Computed values

A Zn atom (bonded to 5 O; 2.84 Å from the defect) at interstitial H (charge -1; as H on metal; nearest metals Ga at 1.6 Å, Zn at 2.5 Å, Zn at 2.8 Å, Ga at 3.1 Å and Ga at 3.2 Å) in InGaZnO4 quenched into the amorphous state at 270 K ps⁻¹ was studied in r2SCAN (remark: not checked against measurements; a learned potential made the glass; usually not the lowest form at this charge; without the cell's charged background, about 0.2 eV higher per unit of positive charge; with the core hole its sign may differ), where its initial-state Zn 1s core-level binding energy shift relative to the Zn average in the defect-free film equals -0.04 eV and its change in the atom's initial-state Zn 1s binding energy on introducing the defect equals 0.05 eV.